DFT results

Task: estimate the r²SCAN result for Cd incorporated on the In sublattice (Cd_In) (next to 3 Ag and 9 In) in trigonal SnIn4Ag3 (P3m1, #156) (sublattice concentration 1/16) (remark: doubtful: the cells may differ in a second way, such as a distortion that only some of them made, so their differences needn't come from the stated change).
Answer: lattice constant a 3.172 Å, lattice constant c 20.94 Å, mean distance from the doped site to its 12 nearest neighbours 3.161 Å and change in volume per atom -0.305 %

Q: What does PET-OMat-S (machine-learned potential) give for Mn2PtNi6 (C2/m)?
A: The volume is 11.2 Å³ per atom.

Task: estimate the HSE06 result for the (11-20) facet of trigonal Nb3ZrCN3 (P3m1, #156) (6.1 Å thin film) (remark: doubtful: it includes the strain energy of another functional's geometry).
Answer: surface energy 2.77 J/m²

Q: What does SevenNet-l3i5 (machine-learned potential) give for a neutral Ta-site vacancy (V_Ta) in rhombohedral Al3PtTa2 (R-3m, #166) (24-atom cell, chemical potentials of the pure elements)?
A: The formation energy is 1.69 eV.